First-principles data

At the SevenNet-l3i5 (machine-learned potential) level, orthorhombic K1 La2 Na1 O12 Sn4 [Pmm2] (remark: doubtful: the cell and its end members may not have kept one structure) shows an energy of mixing from KLaSn2O6 and NaLaSn2O6 in the Amm2 structure of -19.28 meV/atom.